* BaAg2AuZn (space group I4mm): DFT (PBEsol) electronic DOS in a window of about ±0.2 eV centered on the Fermi energy 0.408 states/eV per atom, shear modulus (VRH average) 16.90 GPa, Hill-averaged Young's modulus 46.56 GPa, elastic constant C11 83.04 GPa, elastic constant C12 39.96 GPa, elastic constant C13 62.15 GPa